Within PBEsol on HSE06 geometries, the point defect Zn_La in A-lanthana (charge +2, spin 3/2, about C3v symmetry, nucleus: La with 7 O at 2.34 to 2.76 Å, 2.75 Å from the atom with the most spin, mean of 3 alike) (remark: a lower, rearranged state exists; the ground state is unsure; the isotropic part lacks core polarization) is found to have an isotropic ¹³⁹La hyperfine coupling a of -5.62 MHz and an axial ¹³⁹La hyperfine coupling b (A∥ = a + 2b) of 0.45 MHz. Within HSE, a F_O-La_Hf pair in HZO (space group No. 7) (polar orthorhombic phase, Hf and Zr in alternate (001) planes, charge -1, spin 1/2, on the O site with 1 Hf and 2 Zr at a mean 2.11 Å, about C1 symmetry, nucleus: La with 7 O at 2.21 to 2.82 Å and 1 F at 2.44 Å, part of the defect, 3.83 Å from the atom with the most spin) (remark: hardly checked against measurements for such a metal; the isotropic part lacks core polarization) is found to have an isotropic ¹³⁹La hyperfine coupling a of -0.22 MHz and an axial ¹³⁹La hyperfine coupling b (A∥ = a + 2b) of 0.42 MHz. A Cl_O-La_Al pair in corundum (aluminum oxide) (charge 0, spin 1/2, about C1 symmetry, nucleus: La with 8 O at 2.16 to 2.81 Å and 1 Cl at 2.61 Å, part of the defect and with the most spin) was studied in PBEsol on HSE06 geometries (remark: this charge is never the stable one; the isotropic part lacks core polarization), where its isotropic ¹³⁹La hyperfine coupling a equals 190 MHz and its axial ¹³⁹La hyperfine coupling b (A∥ = a + 2b) equals 14.0 MHz.